Calculated properties

crystal & symmetry & system & theory & remark & highest zone-center phonon [cm-1] \\
\hline
LuScAl2O6 & I-42m & - & DFT-PBEsol & without LO-TO splitting & 838 \\
tetragonal LaZn$_2$SnAs (lanthanum zinc tin arsenide) & #129 & - & PET-OMat-S (machine-learned potential) & without LO-TO splitting & 201 \\
tetragonal Ca$_2$ZrTiO$_6$ (calcium zirconium titanium oxide) & #99 & - & rigid-ion Morse (force field) & doubtful: it relaxed to a cell whose proportions differ from the given one's by over 8%; without LO-TO splitting & 1016 \\
hexagonal Na$_3$Sb & - & - & PET-OMAD-S (machine-learned potential) & without LO-TO splitting & 197 \\
Pb2SeTe & P4mm & +0.5% uniaxial strain along [001] & DFT (LDA) & without LO-TO splitting & 112 \\
rhombohedral ScInN$_2$ (scandium indium nitride) & #166 & - & DFT-PBE & without LO-TO splitting & 563 \\
TiNb2TaC4 & P2/m & +2.4% uniaxial strain along [010] & DFT-PBEsol & without LO-TO splitting & 718 \\
GaBCO & - & atomically thin sheet & DFT-PBEsol & without LO-TO splitting & 1001 \\
monoclinic SnZnSi$_2$O$_7$ & #5 & - & MACE-MPA-0 (machine-learned potential) & without LO-TO splitting & 1094 \\
rhombohedral AlInAsSb & #160 & ε$_{biax}$ = -1.2% in the (0001) plane & DFT-PBE & without LO-TO splitting & 335 \\
rhombohedral PdSnSb$_2$ (palladium tin antimonide) & #160 & - & PET-OMat-S (machine-learned potential) & without LO-TO splitting & 185 \\
GaAlN2 & P3m1 & - & DFT-PBEsol & without LO-TO splitting & 818 \\